Computed values

hydroxylated m-HfO$_2$($\bar{1}$11), OH_t = 2.3 nm⁻² and OH_br = 2.3 nm⁻² (t = terminal, br = bridging), reaction O-H* + ZrCp(NMe2)3 → O-Zr(C5H5)(NMe2)2* + HNMe2 (first ligand exchange), A = 1.31 nm² per surface cell by r2SCAN+rVV10 (remark: this method missed its lab check on barriers; no saddle was found; the barrier from the intact adsorbed state is unknown; the path ends above the lowest product, and the step's own rise may be far lower) → E$_a$,overall incl. desorption (largest energy increase from any state to a later one) 0.87 eV
reaction Co(acac)3(g) + 2 SiH3N(CH3)2(g) → CoSi2(s) + 9/5 CH2CCCCH2(g) + 2 CH3NCH2(g) + 6 CO(g) + 109/10 H2(g), acac: acetylacetonate by rev-vdW-DF2 (remark: this method missed its lab check, putting depositions too far uphill) → ZPE-uncorrected reaction energy (electronic energies only) 18.19 eV, Δ$_r$G at 200 °C, p$_i$ = 1 bar for every gas 3.58 eV, Δ$_r$G at 300 °C, p$_i$ = 1 bar for every gas 1.08 eV, Δ$_r$G at 400 °C, p$_i$ = 1 bar for every gas -1.44 eV
Ti on S's site in free-standing monolayer 1T-HfS2 by r2SCAN+rVV10 + spin-orbit coupling (remark: such values missed their lab check) → ε(2+/+) − E$_v$ 0.64 eV, E$_c$ − ε(2+/+) 0.93 eV, (+2/+1) charge transition level relative to the vacuum level -6.00 eV
c-elemental silicon, Se–Sb defect pair ($\mathrm{Se_{Si}}$–$\mathrm{Sb_{Si}}$), charge 0, spin 1/2, about C3v symmetry, nucleus: Si with 4 Si at 2.36 Å, 3.67 Å from the atom with the most spin, mean of 6 alike by r2SCAN on HSE06 geometries (remark: probably depends on the cell's size; the isotropic part lacks core polarization) → isotropic part of the ²⁹Si hyperfine tensor -13.9 MHz, anisotropic HF interaction constant b for ²⁹Si (defined by A∥ = a + 2b) -0.72 MHz
intermetallic Ru$_2$Al$_3$ (I4/mmm), vacancy-mediated K diffusion, substitutional on the Ru site, paired with V_Ru by PBEsol on r2SCAN geometries (remark: not checked against measurements; may not be converged with the cell's size) → solute–vacancy binding enthalpy at 0 K (positive when the pair is bound) 1.95 eV
MoOCl$_4$* dissociation into MoOCl$_3$* and Cl* on Si-terminated Mo$_3$Si(110) with 17.7 preadsorbed Mo atoms per nm², in-plane cell area 1.35 nm² by rev-vdW-DF2 → d$_{TS}$(Mo-Cl), breaking bond 3.04 Å, imaginary frequency of the transition state (magnitude, rigid slab) 45 cm-1, transition-state net Bader charge of the adsorbate -2.04 e, ZPE(TS) − ZPE(reactant state) -0.01 eV
Al impurity at the coincidence interface of (111)-oriented Cu and (110)-oriented W, Γ = 1/1.11 atoms/nm², 10:8 interface supercell, twisted by 5.3°, W lattice strained -0.3% and -2.3% by RPBE (remark: not checked against measurements; an idealized interface, with no sites tried inside the W) → E$_{seg}$,min (from a bulk Cu substitutional site, negative if bound) -0.23 eV
(31$\bar{4}$3) TB in WC-structured WC by PBEsol + spin-orbit coupling + Landauer transport (remark: the same calculation in r2SCAN missed its lab check on pure metals' clean boundaries) → area-specific resistance 9.34 fΩ m², average probability of electron reflection 72.2 %, conductance per area from the Landauer formula 0.07731 ×10¹⁵ S/m²
Te-doped BAs (F-43m, 5.7×10²⁰ cm⁻³, 1.56% of As sites substituted), neutral dopants arranged periodically, fixed undoped r2SCAN cell, without spin-orbit interaction by LAK on r2SCAN geometries (remark: the same calculation in HSE06 missed its lab check) → E$_F$ − E$_V$ 1.863 eV, electron optical effective mass 0.340 m0, unscreened plasma energy ħω_p 1.52 eV
the reaction acac* + CH3CH2OH* → Hacac* + CH3CH2O* on Cu(111), Hacac: acetylacetone (enol), acac: acetylacetonate by harmonic transition-state theory on optB88-vdW//rev-vdW-DF2 (remark: the same calculation in rev-vdW-DF2 missed its lab check on barriers) → log10 of the reverse reaction rate per site in s⁻¹ at unit coverages and 300 °C 10.4
alpha-gallium mononitride, N–Fe defect pair ($\mathrm{N_{i}}$–$\mathrm{Fe_{Ga}}$), charge +2, spin 2, about C1 symmetry, nucleus: N with 1 N at 1.18 Å, 1 Fe at 2.04 Å and 1 Ga at 2.24 Å, part of the defect, 2.04 Å from the atom with the most spin by r2SCAN on HSE06 geometries (remark: may be spin-contaminated) → C$_Q$(¹⁴N) 3.90 MHz, spin density integrated over the atom's Voronoi cell -0.116 electrons
additional O atom in a-Cu$_{50}$Zr$_{50}$, averaged over supercells, no ZPE correction by PBEsol on rescaled r2SCAN geometries (remark: not checked against measurements; a site's energy may be too low, if the glass itself settled; a most stable site has a host atom moved to another place, and a lower one may have been missed; for H in metallic glasses such barriers are mostly above the measured ones; a learned potential made the glass) → diffusion barrier 1.91 eV